First-principles data

According to optB88-vdW//rev-vdW-DF2, Cl loss from MoOCl4* to give MoOCl3* and Cl* on the Si-terminated (112) facet of tetragonal-phase MoSi2 already carrying 12.1 O adatoms per nm² (1.24 nm² cell) (remark: the same calculation in rev-vdW-DF2 missed its lab check on clean surfaces' barriers; the surface itself rearranges; it may split as it lands; the layer has a lower arrangement that the search missed; may include a further rebuilding of the surface; the products may have a lower form, or attract; the top lies below the separated reactants or products) has an Ea of the reverse step, with the products adsorbed apart as the reference of -0.26 eV.
According to r2SCAN+rVV10//rev-vdW-DF2, the reaction dmap* → CH3N(CH3)CH2C(CH3)O* + H* on Ni/Si-terminated NiSi(111) precovered with 10.4 O per nm² (1.16 nm² cell, dmap: 1-dimethylamino-2-propoxide) (remark: the same calculation in rev-vdW-DF2 missed its lab check on clean surfaces' barriers; the surface itself rearranges; the layer rearranges into a lower form than its reference; the layer has a lower arrangement that the search missed; the search may have missed a lower arrangement of the layer; may include a further rebuilding of the surface) has an Ea of the reverse step, with the products adsorbed apart as the reference of 1.94 eV.
According to r2SCAN+rVV10//rev-vdW-DF2, the dissociation of adsorbed CH3OH into adsorbed CH2OH and H on F-precovered Mo(110) (7.1 F atoms per nm²) (1.12 nm² cell) (remark: the same calculation in rev-vdW-DF2 missed its lab check on clean surfaces' barriers; the layer rearranges into a higher form than its reference, and a lower one may exist; the barrier may be too high, as the path starts above the reactants' lowest state) has an Ea of the reverse step, with the products adsorbed apart as the reference of 1.05 eV.
At the rev-vdW-DF2 level, the reaction SiH4* → SiH3* + H* on Rh(111) precovered with 1.9 acac per nm² (1.57 nm² cell, acac: acetylacetonate) (remark: this method missed its lab check on clean surfaces' barriers; an adsorbed state may be short-lived; the saddle is mainly another motion than the bond's breaking) shows an Ea of the reverse step, with the products adsorbed apart as the reference of 2.00 eV.
At the r2SCAN+rVV10//rev-vdW-DF2 level, the reaction HBr* → Br* + H* on Si-terminated C54-TiSi2(111) precovered with 8.8 Br per nm² (1.36 nm² cell) (remark: the same calculation in rev-vdW-DF2 missed its lab check on clean surfaces' barriers; the surface itself rearranges; the layer has a lower arrangement that the search missed; the layer rearranges into a higher form than its reference, and a lower one may exist; the search may have missed a lower arrangement of the layer; may include a further rebuilding of the surface; the layer is metastable) shows an Ea of the reverse step, with the products adsorbed apart as the reference of 2.22 eV.
At the optB88-vdW//rev-vdW-DF2 level, the reaction SiH4* → SiH3* + H* on Ni-terminated δ-Ni2Si(100) (axes b < a < c) precovered with 1.9 (EtCp) per nm² (1.57 nm² cell) (remark: the same calculation in rev-vdW-DF2 missed its lab check on clean surfaces' barriers; the top lies below the separated reactants or products) shows an Ea of the reverse step, with the products adsorbed apart as the reference of -0.07 eV and an apparent activation energy relative to the gas-phase reactant of -1.26 eV.
At the RPBE//rev-vdW-DF2 level, the reaction Si3H8* → SiH3SiHSiH3* + H* on Ru/Si-terminated CsCl-type RuSi(110) precovered with 1.2 dmbd per nm² (1.7 nm² cell, dmbd: 2,3-dimethylbutadiene) (remark: a bond is so stretched that an adsorbate may be little more than its pieces; an adsorbed state may be short-lived; the surface itself rearranges) shows an Ea of the reverse step, with the products adsorbed apart as the reference of 0.34 eV.
At the RPBE//rev-vdW-DF2 level, the reaction Sc(cyclo[CCHCHCHCH])* → Sc* + cyclo[CCHCHCHCH]* on Al/Sc-terminated Al3Sc(111) precovered with 10.3 N per nm² (1.16 nm² cell) (remark: the surface itself rearranges; the barrier may be far too high, as the path may not begin at the reactant's lowest pose; the saddle has no imaginary mode on a rigid slab; the layer rearranges into a higher form than its reference, and a lower one may exist; may include a further rebuilding of the surface) shows an Ea of the reverse step, with the products adsorbed apart as the reference of 0.89 eV.